gaseous Si(NH2)(NMe2)3, name: aminotris(dimethylamino)silane by G0W0@ωB97X-D3(BJ)//ωB97X-D3(BJ) => binding energy of occupied level 7 (counted from the highest, with levels of like energy grouped) 14.4 eV, binding energy of occupied level 8 (counted from the highest, with levels of like energy grouped) 14.8 eV, binding energy of occupied level 9 (counted from the highest, with levels of like energy grouped) 15.2 eV, binding energy of occupied level 10 (counted from the highest, with levels of like energy grouped) 15.6 eV, binding energy of occupied level 11 (counted from the highest, with levels of like energy grouped) 15.8 eV, binding energy of occupied level 12 (counted from the highest, with levels of like energy grouped) 16.0 eV
4H-silicon carbide, Mg_{Si}-F_{i}, quasi-cubic Si site, spin moment 1 μB in charge state 0 and 0 μB in charge state -1 by r2SCAN (remark: one vibration describes it poorly; other motions may carry the capture; the carrier moves to other atoms on the way, and a lower barrier may exist; such barriers missed their lab check, and real ones can be far lower) => Marcus capture barrier (hole capture at charge -1) 0.13 eV
monoclinic HfO2 (P21/c), In on Hf's site next to Lu on Hf's site, net spin 1 μB at charge -1 and 0 μB at charge -2, in a metastable form at charge -2 by HSE06 (remark: one charge is never the lowest (negative U); the pair isn't bound at some charges; such energies were too low in their lab check) => vertical emission energy if radiative (electron capture at charge -1) 3.48 eV
wurtzite aluminum nitride (P6_3mc, No. 186), Be_{Al}-V_{Al}, charge -1, spin 3/2, about Cs symmetry, nucleus: N with 1 Be at 1.76 Å and 2 Al at 1.87 Å, with the most spin by HSE06 (remark: a state with opposed spins is lower; the ground state is unsure) => principal ¹⁴N hyperfine value (smallest in size) -3.55 MHz, principal ¹⁴N hyperfine value (middle in size) -3.58 MHz, principal ¹⁴N hyperfine value (largest in size) 32.3 MHz, core-polarization part of the isotropic ¹⁴N hyperfine coupling -12.1 MHz
NiAl (Pm-3m), in shear on (110) along [1-10], other stresses relaxed by PBEsol (remark: not checked against measurements; in r2SCAN an instability sets in before the peak) => engineering shear strain at the peak stress 54.2 %
gaseous GaBr3(SMe2), name: tribromo(dimethyl sulfide)gallium by binary-encounter-Bethe (BEB) theory on G0W0 levels//ωB97X-D3(BJ) (remark: not checked against measurements) => total electron-impact ionization cross section at 12 eV 1.56 Å², total electron-impact ionization cross section at 15 eV 5.36 Å², total electron-impact ionization cross section at 20 eV 11.5 Å², total electron-impact ionization cross section at 30 eV 19.3 Å², total electron-impact ionization cross section at 50 eV 24.8 Å², total electron-impact ionization cross section at 70 eV 25.3 Å²
gold interstitial in amorphous SiO2, defect charge 0, energetically preferred site of each cell, arithmetic mean over cells by r2SCAN (remark: not checked against measurements; a learned potential made the glass) => solution energy (against bulk Au) 3.08 eV, solution energy (against a free Au atom) -0.35 eV
H/Si(100)-(2×1) (1 H per dimer atom) + HF (3.4 nm⁻²), recoil ejection of H from the surface, 1.18 nm² slab at 0 K, H launched at 3.707 eV along the outward normal from 1.92 Å below the top atom, 1 bond to substrate Si, single run by r2SCAN molecular dynamics => kinetic energy of the H along the normal (at 2.14 fs) 2.60 eV, kinetic energy of the H along the normal (at 4.95 fs) 1.16 eV, kinetic energy of the H along the normal (at 9.2 fs) 0.50 eV, kinetic energy of the H along the normal (at 15.29 fs) 0.24 eV, kinetic energy of the H along the normal (at 23.26 fs) 0.15 eV
2H-MoSe2 (P63/mmc) with O on 6.25% of the Se sites (2.0×10²¹ cm⁻³), bulk layered crystal, periodic array of neutral dopants, at the undoped r2SCAN+rVV10 lattice, no spin-orbit coupling by r2SCAN on r2SCAN+rVV10 geometries (remark: not checked against measurements) => shift on doping of the lowest level into which the valence band edge splits -0.627 eV, spectral weight of the lowest level into which the valence band edge splits 11 %, shift on doping of the second-lowest level into which the valence band edge splits 0.167 eV, spectral weight of the second-lowest level into which the valence band edge splits 82 %
copper interstitial in amorphous Ti37Al27C36, initial guess: largest voids, structure relaxed, mean across sites by RPBE on r2SCAN geometries (remark: not checked against measurements; a learned potential made the glass; an estimate, as the glass settled further at some sites) => solution energy (against bulk Cu) 0.01 eV
gaseous Zr(SiMe3)(OMe)3⁺, doublet, cation of: trimethoxo(trimethylsilyl)zirconium by ωB97X-D3(BJ) => Zr-Si distance 2.903 Å, Zr-O distance (center to ligand) 1.895 Å, O-Zr-O angle 116 degrees, smallest O-Zr-Si angle 99 degrees, largest O-Zr-Si angle 104 degrees
reaction Zn(C2H5)2* → Zn(C2H5)* + C2H5* on Ir(111) precovered with 2.5 Me-amd per nm², 1.61 nm² cell, Me-amd: N,N'-dimethylacetamidinate by RPBE//rev-vdW-DF2 (remark: the saddle is mainly another motion than the bond's breaking; the clean surface's cell may differ in width) => energy of the transition state less that on the clean surface, both relative to the gas 1.05 eV